First-principles data

crystal & space group & case & method & calculated bandgap energy [eV] \\
\hline
GeSnS₂Se₂ & - & two-dimensional crystal & LDA & 0.15 \\
tetragonal KLaTi₂O₆ & I4̄2m & +3% (001) biaxial strain, out-of-plane dimension fixed & LAK & 2.36 \\